Calculated properties

r²SCAN predicts that magnesium at the Σ13 (431)[-111] symmetric tilt boundary of face-centered cubic Cu (Cu substitutional site, 1.6 Å off the boundary plane, 1 solute/0.98 nm²) (remark: this method missed its lab check) has a segregation energy relative to a substitutional site in bulk Cu (negative = favorable segregation) of -0.54 eV.
r²SCAN gives lead at the coincidence-lattice interface of copper (111) with the nitrogen-terminated (111) face of TiN (on the most strongly compressed Cu site, 0.66 nm²/solute, 4:3 matched surface cells, rotated 30°, TiN strained by -2.4%/-2.4%) (remark: not checked against measurements; an idealized interface, with no sites tried inside the TiN) a segregation energy relative to a substitutional site in bulk Cu (negative = favorable segregation) of 0.68 eV.